With optB86b-vdW on r2SCAN geometries, we obtain for Re impurity in W2C (ditungsten carbide) in P-31m (chemical potentials bounded by the elemental phases or spontaneous vacancy formation, competing compounds not considered) (remark: the same calculation in r2SCAN missed its lab check) an equilibrium Ea for W-vacancy-assisted diffusion from the ground-state site, W-rich of 4.16 eV and a Q (V_W mechanism, equilibrium, C-rich, from the most stable site) of 4.08 eV.